DFT results

[r2SCAN] cubic MgZn3Se4 (magnesium zinc selenide) (P-43m, #215), Mo_i, alloy with ordered site occupancies: minimum Mo–Se interatomic distance in charge state +3 = 2.71 Å, minimum Mo–Zn interatomic distance in charge state +2 = 2.66 Å, minimum Mo–Zn interatomic distance in charge state +1 = 2.60 Å